First-principles data

Ti₂V₃Ru (R-3m); DFT-r2SCAN; ħω_p (intraband, unscreened) 3.41 eV; minimum unscreened plasma energy over polarizations 3.28 eV; lowest volume plasmon energy E_p 10.83 eV; negative of the ratio of the real to the imaginary part of the permittivity at 633 nm 0.31; solar absorptance α_s (opaque) 36 %; visible light transmittance of a 10 nm film 16 %
Sc₂CoSb (P2₁/m); DFT-r2SCAN; size of the spin moment per cobalt atom with spin-orbit interaction included 1.25 μ_B